Computed values

Ge2MoCrSe6, two-dimensional crystal by DFT (r2SCAN) (remark: not the ground state) → electron affinity 4.93 eV
WO2, sheet by DFT-PBE → electron affinity 5.08 eV
InGaTe2, sheet by HSE03 (remark: doubtful) → electron affinity 3.99 eV
WS2, sheet, +2% uniaxial strain in its plane, at right angles to a shortest lattice vector by DFT-PBE → electron affinity 4.04 eV